## GeHfO8Zr2 in P-42m
DFT (PBE) results
volume per atom: 11.0 Å^3/atom

## CaCo2As2 (calcium cobalt arsenide), slab cut parallel to the (101) plane, thickness: approx. 11 Å, indexing: ordered cell, substitution: Sb for outermost As
DFT (PBEsol) results
DOS within ~0.2 eV of EF: 0.806 states/eV per atom
spin polarization around the Fermi energy: 1.51 %
largest on-site spin moment: 0.034 Bohr magnetons

## pyrite-type zinc diselenide, As substitutional on Se, 1 out of 16
DFT (PBEsol) results
energy of substitution: 0.79 eV

## Al3As5Ga5N3 in P3m1
DFT-LDA results
volume per atom: 17.6 Å^3/atom

## CaAl2Si2-type As2BaCd2, Al substitutional on Cd, x_Al = 8.33%
DFT (PBE) results
cell parameter a: 4.602 Å
unit-cell parameter c: 7.692 Å
mean dopant–neighbour distance over the 4 closest atoms: 2.593 Å
atomic volume change ΔΩ/Ω0: -0.291 %

## FeCo3Si4 (iron cobalt silicide) in R3
DFT-LDA results
largest on-site spin moment: 0.278 Bohr magnetons

## Li2Se in Immm, Zn substituting for Li, under +0.5% of biaxial strain in the (110) plane, 12.5% Zn
DFT (PBE) results
remark: doubtful: the moment doesn't fit the electron count, so bands are partly filled on this k-mesh
total spin moment per cell: 0.750 Bohr magnetons
largest on-site spin moment: 0.194 Bohr magnetons

## ordered Cd0.5Zn0.5Te in R3m
DFT (PBEsol) results
cell parameter a: 4.421 Å
unit-cell parameter c: 21.80 Å
calculated density: 5.846 g/cm³
mean distance to the closest neighbouring atom: 2.670 Å
shortest interatomic distance: 2.622 Å

## GaVC2 (gallium vanadium carbide) in P6_3mc, (11-20) slab, 8.3 Å thick film
DFT (PBEsol) results
computed minimum direct energy gap: 0.475 eV

## rocksalt strontium selenide in Fm-3m, neutral interstitial Se, 32-atom simulation cell, Se-rich chemical potentials
PET-OMat-S (machine-learned potential) results
defect formation energy: 1.94 eV

## β-cobalt aluminide, Ir substitutional on Co, 1 out of 16
DFT (PBE) results
cell parameter a: 2.865 Å
mean dopant–neighbour distance over the 8 closest atoms: 2.530 Å
atomic volume change ΔΩ/Ω0: 1.418 %

## SSeW in P-3m1, 2D slab, 4 layers thick
PBE+D3(BJ) results
electron affinity (EA): 4.35 eV